Simulation summary

Ta3WMn2 [P4/mmm]
functional: MACE-MPA-0 (machine-learned potential)
compression modulus: 279 GPa

BaGe7P12 [R-3]
functional: PET-OMat-S (machine-learned potential)
compression modulus: 40 GPa

Ta5Nb2N7 [P-6m2]
functional: PET-OMAD-S (machine-learned potential)
compression modulus: 309 GPa

AuGaS2 [R-3m]
functional: PBEsol
compression modulus: 80 GPa

CaSnS2 [P4/mmm]
functional: vdW-DF2
compression modulus: 51 GPa

CrAs2 [Cmc21]
functional: PBEsol
compression modulus: 147 GPa

BaGe3 [I4/mmm]
functional: r2SCAN
compression modulus: 50 GPa

Pt6In8Si [R-3]
functional: MACE-MPA-0 (machine-learned potential)
compression modulus: 103 GPa

Li3PTe4 [Pmn21]
functional: r2SCAN
compression modulus: 21 GPa

Ti2ZnO [Cmcm]
functional: PBEsol
compression modulus: 162 GPa

Sr2PdIn2 [C2/m]
functional: PBEsol
compression modulus: 40 GPa

IrFe8 [I4/mmm]
functional: PET-OMat-S (machine-learned potential)
compression modulus: 50 GPa

Zr2RhNi6 [C2/m]
functional: SevenNet-l3i5 (machine-learned potential)
compression modulus: 173 GPa

Ca2PtP [Amm2]
functional: PBEsol
compression modulus: 63 GPa

Y8SnSb3Te4 [R-3m]
functional: MACE-MPA-0 (machine-learned potential)
compression modulus: 55 GPa

TaPtCu4 [F-43m]
functional: PBEsol
compression modulus: 223 GPa